First-principles data

Ba₃P₂Se₈ in P2₁/c, potassium substitutional on barium, 4e (0.42, 0.52, 0.33)
functional: HSE06
remark: further charges may be stable
(0/1-) thermodynamic transition level above the valence band edge: 0.07 eV
(0/1-) thermodynamic transition level below the conduction band edge: 1.97 eV

alpha-Al2O3 in R-3c, Ca on Al's site next to interstitial H
functional: r²SCAN
(2+/1+) thermodynamic transition level above the valence band edge: -0.28 eV
(1+/0) thermodynamic transition level above the valence band edge: 0.12 eV
(0/2-) thermodynamic transition level above the valence band edge: 5.11 eV

BaGa4O7 in Pmn21, interstitial O
functional: HSE06
remark: further charges may be stable
(1+/0) thermodynamic transition level above the valence band edge: 1.89 eV
(1+/0) thermodynamic transition level below the conduction band edge: 2.69 eV
(0/2-) thermodynamic transition level above the valence band edge: 2.57 eV
(0/2-) thermodynamic transition level below the conduction band edge: 2.01 eV

columbite-type MgV2O6 in Pbcn, interstitial V
functional: r2SCAN with HSE06 band edges
remark: further charges may be stable
(5+/4+) thermodynamic transition level above the valence band edge: 2.05 eV
(5+/4+) thermodynamic transition level below the conduction band edge: 1.51 eV
(4+/2+) thermodynamic transition level above the valence band edge: 2.40 eV
(4+/2+) thermodynamic transition level below the conduction band edge: 1.16 eV
(2+/1+) thermodynamic transition level above the valence band edge: 2.52 eV
(2+/1+) thermodynamic transition level below the conduction band edge: 1.04 eV

Ba3Si2As4 in C2/c, As vacancy, site 8f at 0.24 0.43 0.25
functional: HSE06
remark: further charges may be stable
(3+/1+) thermodynamic transition level above the valence band edge: 0.27 eV
(3+/1+) thermodynamic transition level below the conduction band edge: 1.05 eV
(1+/0) thermodynamic transition level above the valence band edge: 1.31 eV
(1+/0) thermodynamic transition level below the conduction band edge: 0.02 eV

α-quartz SiO2 in P3221, C on Si's site next to Sn on Si's site
functional: r²SCAN
(1+/0) thermodynamic transition level above the valence band edge: 0.07 eV

SrSiO₃ in P1̄, erbium substitutional on strontium, Wyckoff 2i, at 0.08 0.41 0.34 in direct coordinates
functional: r2SCAN with HSE06 band edges
remark: 4f levels left out
(1+/0) thermodynamic transition level above the valence band edge: 6.09 eV
(1+/0) thermodynamic transition level below the conduction band edge: 0.10 eV

Zn₂VN₃ in Cmc2₁, zinc-on-vanadium antisite defect
functional: r2SCAN with HSE06 band edges
(3+/2+) thermodynamic transition level above the valence band edge: 0.58 eV
(3+/2+) thermodynamic transition level below the conduction band edge: 1.76 eV
(2+/1+) thermodynamic transition level above the valence band edge: 1.00 eV
(2+/1+) thermodynamic transition level below the conduction band edge: 1.34 eV
(2-/3-) thermodynamic transition level above the valence band edge: 1.96 eV
(2-/3-) thermodynamic transition level below the conduction band edge: 0.39 eV

SrMg₂S₃ in P3̄m1, sulfur vacancy defect, crystallographic site 1b, atomic coordinates (0, 0, 0.5)
functional: HSE06
remark: further charges may be stable
(2+/1+) thermodynamic transition level above the valence band edge: 2.33 eV
(2+/1+) thermodynamic transition level below the conduction band edge: 1.20 eV
(1+/0) thermodynamic transition level above the valence band edge: 2.68 eV
(1+/0) thermodynamic transition level below the conduction band edge: 0.86 eV

HgCd₂S₃ in Cmc2₁, hydrogen interstitial
functional: r2SCAN+rVV10 with HSE06 band edges
(1+/0) thermodynamic transition level above the valence band edge: 1.60 eV
(1+/0) thermodynamic transition level below the conduction band edge: 0.01 eV

Ca₂PtSnO₆ in P2₁/c, lanthanum substitutional on calcium
functional: r2SCAN with HSE06 band edges
remark: further charges may be stable
(1+/0) thermodynamic transition level above the valence band edge: 2.26 eV
(1+/0) thermodynamic transition level below the conduction band edge: 0.49 eV

BaSn₂O₂(OH)₂ in P2₁/m, chlorine substitutional on oxygen, 2e (0.53, 0.25, 0.36)
functional: HSE06
(1+/1-) thermodynamic transition level above the valence band edge: 1.95 eV
(1+/1-) thermodynamic transition level below the conduction band edge: 0.70 eV

beta-NaFeO2-type MgSiN₂, ytterbium substitutional on magnesium
functional: HSE06
(1+/0) thermodynamic transition level above the valence band edge: 3.04 eV
(1+/0) thermodynamic transition level below the conduction band edge: 2.49 eV

Ba₃Ca₂Si₂N₆ in C2/c, nitrogen vacancy defect, Wyckoff position 8f (0.06, 0.45, 0.37)
functional: r2SCAN with HSE06 band edges
(3+/2+) thermodynamic transition level above the valence band edge: 0.40 eV
(3+/2+) thermodynamic transition level below the conduction band edge: 2.24 eV
(2+/1+) thermodynamic transition level above the valence band edge: 0.91 eV
(2+/1+) thermodynamic transition level below the conduction band edge: 1.72 eV
(1+/0) thermodynamic transition level above the valence band edge: 2.36 eV
(1+/0) thermodynamic transition level below the conduction band edge: 0.28 eV

polar orthorhombic ZrO₂, tungsten substitutional on zirconium
functional: HSE06
remark: further charges may be stable
(1-/3-) thermodynamic transition level above the valence band edge: 4.95 eV
(1-/3-) thermodynamic transition level below the conduction band edge: 0.55 eV
(3-/4-) thermodynamic transition level above the valence band edge: 5.30 eV
(3-/4-) thermodynamic transition level below the conduction band edge: 0.20 eV

RbTi2Br9 in P2/c, Al on Ti's site
functional: r2SCAN+rVV10 with HSE06 band edges
remark: further charges may be stable
(0/1-) thermodynamic transition level above the valence band edge: 1.23 eV
(0/1-) thermodynamic transition level below the conduction band edge: 1.46 eV

Cs₂LiScCl₆ in R3̄m, chlorine vacancy defect, site multiplicity 18, Wyckoff letter h, frac. coords 0.16 0.84 0.46
functional: r2SCAN+rVV10 with HSE06 band edges
(1+/0) thermodynamic transition level above the valence band edge: 4.58 eV
(1+/0) thermodynamic transition level below the conduction band edge: 0.84 eV

monoclinic HfO₂ in P2₁/c, tantalum–tin complex (Ta_Hf–Sn_Hf)
functional: PBE0
remark: some electrons of Sn_Hf–Ta_Hf(-2) may be the host's own
(1-/2-) thermodynamic transition level above the valence band edge: 5.38 eV

rhombohedral Al₄C₃, carbon-on-aluminum antisite defect, 6c position, (x, y, z) = (0, 0, 0.13)
functional: r2SCAN with HSE06 band edges
(1+/0) thermodynamic transition level above the valence band edge: 1.93 eV
(1+/0) thermodynamic transition level below the conduction band edge: 0.23 eV

α-SnO in P4/nmm, interstitial H next to interstitial H
functional: HSE06
(2+/0) thermodynamic transition level above the valence band edge: 0.08 eV
(2+/0) thermodynamic transition level below the conduction band edge: 0.54 eV

beta-BeO, lithium interstitial
functional: r2SCAN with HSE06 band edges
(1+/0) thermodynamic transition level above the valence band edge: 7.77 eV
(1+/0) thermodynamic transition level below the conduction band edge: 1.36 eV

Ag₂BeSiS₄ in I4̄, silicon vacancy defect
functional: HSE06
remark: further charges may be stable
(2+/0) thermodynamic transition level above the valence band edge: 0.86 eV
(2+/0) thermodynamic transition level below the conduction band edge: 2.52 eV
(0/3-) thermodynamic transition level above the valence band edge: 1.72 eV
(0/3-) thermodynamic transition level below the conduction band edge: 1.66 eV
(3-/4-) thermodynamic transition level above the valence band edge: 2.57 eV
(3-/4-) thermodynamic transition level below the conduction band edge: 0.81 eV

B-Nb₂O₅, tin substitutional on niobium
functional: r2SCAN with HSE06 band edges
(0/1-) thermodynamic transition level above the valence band edge: 1.00 eV
(0/1-) thermodynamic transition level below the conduction band edge: 3.06 eV

HgCd3Te4 in I-42m, interstitial Te
functional: r2SCAN+rVV10 with HSE06 band edges
(2+/1+) thermodynamic transition level above the valence band edge: 0.18 eV
(2+/1+) thermodynamic transition level below the conduction band edge: 0.97 eV
(1+/0) thermodynamic transition level above the valence band edge: 0.28 eV
(1+/0) thermodynamic transition level below the conduction band edge: 0.87 eV

Ge3TeSe2 in P3m1, F on Te's site
functional: DD-RSH-CAM
(1+/1-) thermodynamic transition level above the valence band edge: 0.44 eV
(1+/1-) thermodynamic transition level below the conduction band edge: 0.11 eV

Y₂WO₆ in P2₁2₁2₁, carbon substitutional on oxygen, 4a (0.18, 0.64, 0.82)
functional: r2SCAN with HSE06 band edges
remark: further charges may be stable
(4+/3+) thermodynamic transition level above the valence band edge: 2.79 eV
(4+/3+) thermodynamic transition level below the conduction band edge: 2.20 eV
(3+/2+) thermodynamic transition level above the valence band edge: 2.90 eV
(3+/2+) thermodynamic transition level below the conduction band edge: 2.09 eV
(2+/0) thermodynamic transition level above the valence band edge: 2.91 eV
(2+/0) thermodynamic transition level below the conduction band edge: 2.08 eV

rhombohedral BiI₃ in R3̄, copper interstitial
functional: HSE06
remark: further charges may be stable
(2+/1+) thermodynamic transition level above the valence band edge: 0.61 eV
(2+/1+) thermodynamic transition level below the conduction band edge: 2.48 eV
(1+/1-) thermodynamic transition level above the valence band edge: 2.33 eV
(1+/1-) thermodynamic transition level below the conduction band edge: 0.75 eV

Ba2BiSbO6 in C2/m, Pb on Bi's site
functional: HSE06
(1+/1-) thermodynamic transition level above the valence band edge: 0.90 eV
(1+/1-) thermodynamic transition level below the conduction band edge: 1.91 eV

MgGa₂SiN₄ in I4̄2m, hydrogen interstitial
functional: HSE06
(1+/1-) thermodynamic transition level above the valence band edge: 3.21 eV
(1+/1-) thermodynamic transition level below the conduction band edge: 0.98 eV

BaZnF₄ in Cmc2₁, potassium substitutional on barium
functional: r2SCAN with HSE06 band edges
remark: further charges may be stable
(0/1-) thermodynamic transition level above the valence band edge: 1.86 eV
(0/1-) thermodynamic transition level below the conduction band edge: 5.28 eV

Hg₂Ge₂AsP₃ in C2, mercury vacancy defect
functional: HSE06
(1-/2-) thermodynamic transition level above the valence band edge: 0.03 eV
(1-/2-) thermodynamic transition level below the conduction band edge: 0.46 eV

Zn₄V₂O₉ in P2₁, lithium substitutional on zinc, 2a (0.26, 0.38, 0.74)
functional: HSE06
remark: further charges may be stable
(1+/1-) thermodynamic transition level above the valence band edge: 0.70 eV
(1+/1-) thermodynamic transition level below the conduction band edge: 3.30 eV